When tetragonal SnAg₂ in No. 139 is calculated with r2SCAN, the average net Bader charge per Ag atom is -0.13 e and the average net Bader charge per Sn atom is 0.26 e.
We ran r2SCAN+rVV10 on KAuSe in Cmcm and found that its average net Bader charge per K atom is 0.81 e, its average net Bader charge per Au atom is -0.17 e and its average net Bader charge per Se atom is -0.64 e.
When tetragonal Pd₂SrSi₂ in No. 129 is calculated with r2SCAN, the average net Bader charge per Sr atom is 1.39 e, the average net Bader charge per Pd atom is -0.94 e and the average net Bader charge per Si atom is 0.24 e.
When SrBi2Cu2O4Te2 in I4/mmm is calculated with r2SCAN+rVV10, the average net Bader charge per Sr atom is 1.63 e, the average net Bader charge per Bi atom is 1.78 e, the average net Bader charge per Cu atom is 0.21 e, the average net Bader charge per O atom is -1.25 e and the average net Bader charge per Te atom is -0.30 e.
We ran r2SCAN on orthorhombic SnRh₃Ba₃ in No. 63 and found that its average net Bader charge per Ba atom is 1.11 e, its average net Bader charge per Rh atom is -1.05 e and its average net Bader charge per Sn atom is -0.19 e.
When hexagonal InSrAsO in No. 186 is calculated with r2SCAN, the average net Bader charge per Sr atom is 1.57 e, the average net Bader charge per In atom is 1.01 e, the average net Bader charge per As atom is -1.16 e and the average net Bader charge per O atom is -1.42 e.
We ran r2SCAN+rVV10 on rhombohedral P₂TeS₆ in No. 146 and found that its average net Bader charge per P atom is 1.35 e, its average net Bader charge per Te atom is 1.25 e and its average net Bader charge per S atom is -0.66 e.
When monoclinic NbLi₂O₃ in No. 12 is calculated with r2SCAN, the average net Bader charge per Li atom is 0.90 e, the average net Bader charge per Nb atom is 2.34 e and the average net Bader charge per O atom is -1.38 e.